Within r²SCAN, SnTa2O6 [C2/c, monoclinic] is found to have a mean Bader charge (Sn) of 1.51 e, a mean Bader charge (Ta) of 3.03 e and a mean Bader charge (O) of -1.26 e.